Computed values

Task: estimate the DFT (LDA) result for tetragonal Fe₄PdPtB₄ (P4/m) (spin-paired calculation) (remark: doubtful: it includes the strain energy of another functional's geometry).
Answer: ΔE relative to the FM-initialized calculation 109.1 meV per Fe atom

Q: What does DFT (LDA) give for ZrTa2Fe3 (P4/mmm) (spins alternating (110) planes) (remark: doubtful: it includes the strain energy of another functional's geometry)?
A: The ΔE relative to the FM-initialized calculation is 10.51 meV per Fe atom.

Q: What does r2SCAN+rVV10 give for FeSnPb (Ima2) (spins alternating (001) planes) (remark: doubtful: it includes the strain energy of another functional's geometry)?
A: The ΔE relative to the FM-initialized calculation is 0.52 meV per Fe atom.

Task: estimate the WC result for orthorhombic La₃FeO₆ (Cmc2₁) (ferromagnetic (001) sheets with alternating magnetization) (remark: doubtful: it includes the strain energy of another functional's geometry).
Answer: ΔE relative to the FM-initialized calculation -0.96 meV per Fe atom